Simulation summary

Compound, Space group, System, Method, Remark, Result
InZnSr₃ (010) surface, "Cmcm, orthorhombic", film thickness 10.8 Å, rev-vdW-DF2, -, workfunction 2.59 eV
ZnCaAs (010) surface, "C2/m, monoclinic", film thickness 12.6 Å, SG4, -, ionization potential (IP) 3.30 eV
K₃F₂Br (100) surface, "Immm, orthorhombic", film thickness 10.7 Å, DFT-LDA, doubtful: it includes the strain energy of another functional's geometry, γ_surf 0.37 J m⁻²
MoSTe, "Pmmn, orthorhombic", -, HSE06+D3, -, unit-cell parameter a 3.309 angstrom; cell length b 13.67 angstrom; c lattice constant 5.694 angstrom; mass density 6.592 g/cm3; ⟨dNN⟩ 2.483 angstrom; average spacing between adjacent layers 6.836 angstrom
MoZrSeTe₃, "P3m1, trigonal", -, r²SCAN, -, density of states N(E) averaged over approximately EF ± 0.4 eV 0.315 states/eV per atom
Ga4TeS3, P3m1, "neutral Te-on-Ga antisite (site 4 of 4), 32-atom cell, from the pure elements", BEEF-vdW, doubtful: it includes the strain energy of another functional's geometry, formation energy 3.66 eV
CoCr₃Te₄Br₄, "P1, triclinic", -, optB88-vdW, doubtful: it includes the strain energy of another functional's geometry, formation energy from the elements -0.53 eV atom⁻¹
Sr2Ni3, P-3m1, -, HSE, doubtful: it includes the strain energy of another functional's geometry, formation energy from the elements 0.01 eV atom⁻¹
Nb₄Ba₃KO₁₂, "P4/mmm, tetragonal", "Cl_O (site 3 of 3), 1/24 substitution", rev-vdW-DF2, doubtful: it includes the strain energy of another functional's geometry, substitution energy 4.22 eV
Ti₄Si₂CdSb₅, "Cm, monoclinic", long dopant–dopant distance, HSE03+SOC, -, density of states N(E) averaged over approximately EF ± 0.4 eV 0.464 states/eV per atom
Co₃ZrSi₂, "P6/mmm, hexagonal", "Ga_Si, 1/12 substitution", r2SCAN+SOC, -, density of states N(E) averaged over approximately EF ± 0.4 eV 0.567 states/eV per atom
Ba2Pd6SiAs, R-3m, -, HSE, -, density of states N(E) averaged over approximately EF ± 0.4 eV 0.302 states/eV per atom
Al2SiS, I-42d, "Ni substituting for Al, 1 in 32", optB88-vdW, -, total magnetic moment per cell 1 μB; maximum spin magnetic moment on a single atom 0.516 μB
AuW₃, "Fm-3m, cubic", -, r²SCAN, -, formation energy from the elements 0.60 eV atom⁻¹
Pd₄Sr₂P₃, "I-4m2, tetragonal", "Cl_P (4-fold site), 1/15 substitution", HSE12, -, density of states N(E) averaged over approximately EF ± 0.4 eV 0.226 states/eV per atom
Co₂FeMn, "I-4m2, tetragonal", "neutral V_Mn, 32 atoms per supercell, pure elements as reference", GGA-PBEsol, "doubtful: the cells may be in different spin or electronic states, so their differences needn't come from the stated change", formation energy 3.52 eV
Bi₂Sb₂STe₅, "P-1, triclinic", "Sn_Sb, 1/6 substitution", rev-vdW-DF2, doubtful: it includes the strain energy of another functional's geometry, substitution energy -0.12 eV
GdFe2B2, I4/mmm, "(100) surface, 3.6 Å film", HSE, -, workfunction 2.82 eV
InBiO₃, "Pnma, orthorhombic", "Si_Bi, 1/8 substitution", r2SCAN+D3(BJ)-ATM, -, theoretical max. energy gap near EF 2.797 eV; theoretical energy gap between occupied and unoccupied states 0.000 eV
GaCuCl₂I₂, "P1, triclinic", "Br_Cl (site 1 of 2), 1/12 substitution", GGA-PBEsol, -, substitution energy 0.24 eV
Al₃Ga₂Sc₃N₈, "P3m1, trigonal", "Zn_Ga (site 2 of 2), 1/6 substitution", r²SCAN, -, unit-cell parameter a 3.272 angstrom; c lattice constant 20.93 angstrom; average nearest-neighbor distance at the 4-coordinate dopant site 2.043 angstrom; volume change per atom 0.234 %
BiPd₈Pt₂, "P-1, triclinic", "neutral V_Pd (site 3 of 4), 33 atoms/cell", HSE, -, density of states N(E) averaged over approximately EF ± 0.4 eV 0.812 states/eV per atom
Cd3SSe2, Cc, "(010) surface, 6.4 Å film", HSE, -, ⟨dNN⟩ 2.526 angstrom; z_max − z_min of the slab's atomic positions 4.731 angstrom; minimum distance between any two atoms 2.470 angstrom
ZnHgMg₂Se₂S₂, "C2, monoclinic", -, GGA-PBEsol, -, mean interatomic distance between selenium and its 4 nearest neighbouring atoms 2.554 angstrom; mean interatomic distance between sulfur and its 4 nearest neighbouring atoms 2.447 angstrom